At the DFT (r2SCAN) level, Al₂Fe₃V₃ in R3m shows an absorption of a small sphere in water (400 to 700 nm) of 7.6 μm²/μm³ and an absorption of a small sphere in water (700 to 1350 nm) of 1.8 μm²/μm³.